r2SCAN with hybrid band edges run on Sc0.8Hf0.2O0.97N0.42–4H-SiC interface (remark: a learned potential made the glass) finished: VBM of 4H-SiC relative to Sc0.8Hf0.2O0.97N0.42 = 0.911 eV
r2SCAN with HSE06 band edges run on Pt3Os gate electrode on HfSiO4 (remark: a learned potential made the glass; doubtful) finished: hole barrier height = 3.62 eV
r2SCAN with hybrid band edges run on La0.6P0.4O1.9–GaN interface (remark: a learned potential made the glass) finished: VBM of GaN relative to La0.6P0.4O1.9 = 0.578 eV
r2SCAN with hybrid band edges run on amorphous Ti0.9Y0.1O1.95 on 4H-SiC (remark: a learned potential made the glass) finished: VBM of 4H-SiC relative to Ti0.9Y0.1O1.95 = 1.99 eV
r2SCAN with hybrid band edges run on La0.6Al0.4O1.09N0.27–4H-SiC interface (remark: a learned potential made the glass) finished: VBM of 4H-SiC relative to La0.6Al0.4O1.09N0.27 = 0.856 eV
r2SCAN with HSE06 band edges run on Be gate electrode on HfSiO4 (remark: a learned potential made the glass; doubtful) finished: hole barrier height = 4.86 eV
r2SCAN with hybrid band edges run on Si2Y2O7–GaN interface (remark: a learned potential made the glass) finished: VBM of GaN relative to Si2Y2O7 = 1.53 eV
r2SCAN with hybrid band edges run on SiTiO4–4H-SiC interface (remark: a learned potential made the glass) finished: VBM of 4H-SiC relative to SiTiO4 = 2.65 eV
r2SCAN with hybrid band edges run on Al2Si2O7–GaN interface (remark: a learned potential made the glass) finished: VBM of GaN relative to Al2Si2O7 = 1.68 eV
r2SCAN with HSE06 band edges run on AlRu gate electrode on HfO2 (remark: a learned potential made the glass; doubtful) finished: hole barrier height = 4.07 eV
r2SCAN with HSE06 band edges run on BeCa gate electrode on SiO2 (remark: a learned potential made the glass; doubtful) finished: hole barrier height = 6.05 eV
r2SCAN with hybrid band edges run on Ba0.8Sc0.2O1.1–4H-SiC interface (remark: a learned potential made the glass) finished: VBM of 4H-SiC relative to Ba0.8Sc0.2O1.1 = 1.04 eV